At the HSE06 level, In2O7Si2 [C2/m] (carriers: electrons) shows a me* (HSE06, lightest direction) of 0.37 m0, a largest principal electron effective mass (HSE06) of 0.43 m0, an assured HSE06 electron DOS effective mass of 0.38 m0, an electron Fermi-surface complexity factor calculated with the HSE06 hybrid functional of 1, an assured HSE06 conduction-band complexity factor of 1 and a smallest HSE06 direct gap between the first and second conduction bands near the band edge (up to 5 eV) of 3.52 eV.